formula	space group	case	method	remark	result	lab value
MnPtCoAl	F-43m	-	DFT (PBEsol)	without LO-TO splitting	top zone-centre optical mode 308 1/cm	-
tetragonal Cu2 Pd3 W1	P4/mmm	biaxially strained by +1% in the (001) plane	PET-OMAD-S (machine-learned potential)	-	mean atomic volume 13.7 Å³/atom	-
BaAg2SiS3Se	Cmm2	-	TASK	-	calculated bandgap 2.03 eV	-
cubic Fe1 N2 Ti7	Fm-3m	-	HSE06 hybrid DFT	not the ground state; doubtful	GH 68.68 GPa; E_VRH 181.9 GPa; stiffness matrix element C11 244.8 GPa; stiffness matrix element C12 136.2 GPa; stiffness matrix element C44 80.37 GPa; Voigt-Reuss-Hill Poisson ratio ν_VRH 0.324	-
tetragonal Ba1 Fe1 La1 O6 Ru1	P-421m	-	mBEEF	-	density of states within about 0.4 eV of the Fermi energy 0.234 states/eV per atom; spin polarisation near the Fermi level -64.21 %; maximum local spin moment 3.945 Bohr magnetons	-
monoclinic Mo2 S3 Se3 V1	Cm	-	PBEsol+DMFT	-	maximum dynamically screened moment of a d shell in the paramagnetic state 0.316 Bohr magnetons; largest instantaneous d-electron local moment 1.809 Bohr magnetons; mass enhancement m*/m 1.222	-
monoclinic Hf1 Mn1 O4	P21/c	-	r2SCAN meta-GGA	doubtful	me* 0.71 m₀	-
tetragonal Ba1 Co4 P4 Y1	P4/mmm	pressure: 3 GPa	MACE-MPA-0 (machine-learned potential)	-	bulk modulus B0 107 GPa	-
orthorhombic Ga1 In3 S2 Te2	F222	pressure: 3 GPa	MACE-MPA-0 (machine-learned potential)	-	mean atomic volume 26.5 Å³/atom	-
trigonal Cs2 Sc1 Te4 Y1	P-3m1	-	SevenNet-l3i5 (machine-learned potential)	-	frequency of the lowest Γ-point optical mode (negative values denote imaginary frequencies) 24.67 1/cm	-
orthorhombic Li8 O8 Sn1 Ti1	Amm2	-	HSE06 hybrid DFT	-	ρ 3.174 g/cm3; avg. NN distance rNN 1.905 angstrom; a-axis length 6.231 angstrom; unit-cell parameter b 8.007 angstrom; cell length c 7.340 angstrom; average of the 4 shortest interatomic distances from the Ti site 1.823 angstrom	-
orthorhombic cadmium silicon diarsenide (CdSiAs2)	Ama2	-	MACE-MPA-0 (machine-learned potential)	-	E_f -0.05 eV per atom	CdSiAs2 (I-42d): formation enthalpy = -74.5 kJ/mol
tetragonal Ce2 N1 Ni1 Zn1	P4/mmm	-	r2SCAN meta-GGA	-	density of states within about 0.2 eV of the Fermi energy 1.826 states/eV per atom; GH 45.49 GPa; E_VRH 118.5 GPa; stiffness matrix element C11 184.3 GPa; stiffness matrix element C12 46.82 GPa; stiffness matrix element C13 69.80 GPa	-
monoclinic Ag2 Cd1 Ge1 Se3 Te1	Cm	ε_[100] = +1%, uniaxial	r2SCAN meta-GGA	doubtful: the gap is so narrow that the bands may be crossed or inverted	calculated Eg^dir 0.121 eV	-
orthorhombic In2 Mg1 Si1 Sn2	Ibam	with the lattice vectors of MgIn2GaSn2	HSE06 hybrid DFT	-	calculated bandgap 0.00 eV	-
tetragonal As1 Fe2 Ni9	P4/mmm	-	MACE-MPA-0 (machine-learned potential)	-	GH 83.29 GPa; E_VRH 219.6 GPa; stiffness matrix element C11 280.7 GPa; stiffness matrix element C12 160.4 GPa; stiffness matrix element C13 160.8 GPa; stiffness matrix element C33 286.1 GPa	-
W2VSnS8	Imm2	-2.25% biaxial strain in the (010) plane	DFT-LDA	-	density of states within about 0.4 eV of the Fermi energy 0.319 states/eV per atom; spin polarisation near the Fermi level 11.70 %; maximum local spin moment 0.797 Bohr magnetons	-
monoclinic Ag3 Cu5	P2/m	biaxially strained by +3% in the (001) plane	M06-SX	doubtful: the k-mesh, or the interpolation on it, may be too coarse	density of states within about 0.2 eV of the Fermi energy 0.206 states/eV per atom	-
tetragonal Au1 Co2 Cu1 Pt4	P4mm	biaxially strained by -1.5% in the (110) plane	DFT (PBEsol)	-	εzz (z normal to the (110) plane) 1.837 %	-
In2Al4As5P	P3m1	-	SevenNet-l3i5 (machine-learned potential)	-	frequency of the lowest Γ-point optical mode (negative values denote imaginary frequencies) 34.04 1/cm	-
tetragonal Co1 Pd4 Y5	P4/mmm	with the lattice vectors of Y5CoAg4	r2SCAN meta-GGA	-	avg. NN distance rNN 3.085 angstrom; average Pd-site bond length (first coordination sphere) 3.242 angstrom	-
fct PtFe	-	biaxially strained by -0.8% in the (001) plane	DFT (PBEsol)	not the ground state	εzz (z normal to the (001) plane) 0.789 %	-
trigonal C1 N3 Nb3 Ti1	P3m1	ε_[11-20] = -2.4%, uniaxial	vdW-DF3-opt2	-	density of states within about 0.2 eV of the Fermi energy 0.415 states/eV per atom	-
orthorhombic Ni6 Ta1 V1	Pmm2	biaxially strained by +3.6% in the (010) plane, cell otherwise fixed	DFT (PBEsol)	-	density of states within about 0.2 eV of the Fermi energy 0.797 states/eV per atom; energy relative to the unstrained structure 46.36 meV/atom; average in-plane stress (σxx + σyy)/2 (tensile > 0) 16.69 GPa	-